Simulation summary

| Formula | Space group | Method | Remark | Maximum zone-center phonon frequency (no LO-TO splitting) [1/cm] |
|---|---|---|---|---|
| SnTi2S2Se4 | C2 | HSE06+D3(BJ) | without LO-TO splitting | 364 |